DFT results

According to GGA-PBEsol, Li2O (Fm-3m) (+1% biaxial strain in the (001) plane) has a harmonic mean of the directional hole effective masses of 1.322 m0, a strain energy E_s of 1.118 meV per atom and an average in-plane stress (tensile positive) of 2.223 GPa. According to DFT-LDA, BaCuSF (P4/nmm) has a harmonic mean of the directional hole effective masses of 0.825 m0. At the MS2 level, Cs₂AgBiCl₆ double perovskite (Fm3̄m) shows a harmonic mean of the directional hole effective masses of 0.432 m0. At the GGA-PBEsol level, GaYN₂ (gallium yttrium nitride) (P4̄m2) shows a harmonic mean of the directional hole effective masses of 1.375 m0, a modulus of rigidity (Hill average) of 32.80 GPa, a Young's modulus (Voigt–Reuss–Hill average) of 91.15 GPa, a c11 of 225.2 GPa and a c12 of 69.03 GPa. According to rev-vdW-DF2, Rb₂Sb₂Al₂O₇ (P3̄m1) (remark: doubtful) has a harmonic mean of the directional hole effective masses of 3.943 m0. At the AM05 level, zinc-blende ZnSe (biaxial ε_∥ = -0.75%, (001) plane) shows a harmonic mean of the directional hole effective masses of 0.236 m0, a strain energy E_s of 0.536 meV per atom and an average in-plane stress (tensile positive) of -0.517 GPa. As measured, unstrained ZnSe (zincblende, F-43m) has a hole mass of 0.6 m_e (300 K). At the PBEsol+D3 level, Cs₃KI₄ (cesium potassium iodide) (Pm3̄m) shows a harmonic mean of the directional hole effective masses of 1.024 m0. At the PBE+D3 level, berndtite (SnS₂) (P3̄m1) shows a harmonic mean of the directional hole effective masses of 1.342 m0. According to SCAN, zinc-blende InP (F4̄3m) (P = 8 GPa) has a harmonic mean of the directional hole effective masses of 0.199 m0. When InP (F-43m) at ambient pressure is measured, the hole mass is 0.64 m_e (weighted average). According to WC, 2H-GeC (P = 1.5 GPa) has a harmonic mean of the directional hole effective masses of 0.458 m0. At the r²SCAN level, Al2AsSb (P-4m2) (at 1 GPa) shows a harmonic mean of the directional hole effective masses of 0.229 m0. According to SCAN, cubic BAs (F4̄3m) (+4.5% strain along [111], no Poisson relaxation) has a harmonic mean of the directional hole effective masses of 0.241 m0, a strain energy E_s of 28.10 meV per atom and a uniaxial stress (+ tensile, − compressive) of 14.08 GPa.